Simulation summary

clean Si(111)-2×2 with adatoms, band of the symmetric Ge-H stretch of GeH3 bonded to Si (one mode per cell) at the reacting site after the step GeH4(g) → GeH3* + H* (at an adatom and the nearest rest atom (bare Si and bare Si)), 1.5 nm² surface cell
functional: r2SCAN+rVV10
remark: not checked against measurements; this method's intensities are noisy on Si and Ge, and weak ones by twofold or more; the product may have lower forms
I<sub>IR</sub> per cell (E ⊥ surface): 72 km/mol

α-cristobalite SiO<sub>2</sub>(101) surface with 4.9 single silanol groups per nm², band of the Hf-N stretch of N bonded to two C and Hf (mixed with the rock of CH3 bonded to C; skeletal bend at N bonded to two C and Hf; the highest in wavenumber of 3 such; one mode per cell) at the reacting site after the step O-H* + Hf(NEtMe)4 → O-Hf(NEtMe)3* + HNEtMe, 1.6 nm² surface cell
functional: rev-vdW-DF2
remark: not checked against measurements; the product may have lower forms
I<sub>IR</sub> per cell (E ⊥ surface): 1.7 km/mol

β-Si3N4(0001) with 6.0 NH2 and 6.0 NH per nm², band of the antisymmetric C-H stretch of CH3 bonded to N (the lower in wavenumber of 2 such; one mode per cell) at the reacting site after the step N-H* + SiMe2(NMe2)2 → N-SiMe(NMe2)2* + CH4, 1.5 nm² cell
functional: DFT (PBEsol)
remark: not checked against measurements; the product may have lower forms
I<sub>IR</sub> per cell (E ⊥ surface): 6.3 km/mol

hydroxylated monoclinic HfO2(-111), with 2.3 terminal OH and 2.3 bridging OH per nm², band of the skeletal bend at C bonded to Mo and O (mixed with the skeletal bend at Mo bonded to five C and O; skeletal bend at O bonded to C and Hf; the 3rd highest in wavenumber of 3 such; 4 modes per cell) at the reacting site after the step Mo(CO)6 → Mo(CO)5* + CO, 1.3 nm² cell
functional: DFT (PBEsol)
remark: not checked against measurements; the product may have lower forms
I<sub>IR</sub> per cell (E ⊥ surface): 2.2 km/mol

AlN(0001), with OH on three in four of the top Al atoms and H2O on the rest, band of the scissor of OH2 bonded to Al (the lower in wavenumber of 2 such; 2 modes per cell), 1.0 nm² cell
functional: r2SCAN+rVV10
remark: not checked against measurements; the slab has an unscreened polarization field; noisy force constants
I<sub>IR</sub> per cell (E ⊥ surface): 32 km/mol

otherwise H-covered Ge(110), band of the bend of GeH bonded to three Ge (4 modes per cell) at the reacting site after the step PH3(g) → PH2* + H* (at two bonded surface atoms (bare Ge and bare Ge)), 1.4 nm² cell
functional: DFT (PBEsol)
remark: not checked against measurements; the product may have lower forms
I<sub>IR</sub> per cell (E ⊥ surface): 1.5 km/mol